Calculated properties

Q: What does HSE06 give for a Ga(Zn) center in Cu3Zn (I4/mmm, no. 139) (1 out of 9)?
A: The ΔE_sub is -0.24 eV.

Task: estimate the HSE06 result for the (001) SrMg4Ag2 surface (P42/mnm, no. 136) (film thickness 11.4 Å) (remark: doubtful).
Answer: WF 3.51 eV

Q: What does PBEsol give for a neutral O interstitial in HfMoAs (P31m) (27-atom cell)?
A: The electronic density of states near the Fermi level (within about 0.4 eV) is 0.405 states/eV per atom.

Q: What does PBEsol give for a neutral In-on-Mg antisite (13-fold site) in Mg6ZnIn2 (P-62m) (27-atom cell)?
A: The electronic density of states near the Fermi level (within about 0.4 eV) is 0.397 states/eV per atom.